Simulation summary

HfTiSi2 in Pmn21, (100) surface, 5.5 Å film by GGA-PBEsol → workfunction 4.0 eV